DFT results

Crystal; Symmetry; Case; Method; Remark; Hole mass (harmonic mean over directions) [m_e]
Ga2AlInPAs3; Pm; 1 + 1 superlattice; hybrid DFT (HSE06); doubtful; 0.202
Ca2MgBeSb2H2; P3m1; 1 + 1 superlattice; DFT (r2SCAN); -; 0.352
BST 50/50 (BaSrTi2O6); Pmm2; 2 + 2 superlattice; DFT (PBEsol); doubtful; 1.259
CaMgSn2O6; Amm2; 1 + 1 superlattice; TPSS; doubtful; 2.515
KZrO3; C2/m; -; hybrid DFT (HSE06); doubtful; 2.869
BaSnN2; I-42d; -; DFT (PBEsol); -; 1.234
monoclinic wolframite scandium orthoniobate; -; -; DFT (LDA); doubtful; 2.616
PbCdSTe; R3m; -; DFT (r2SCAN); -; 0.521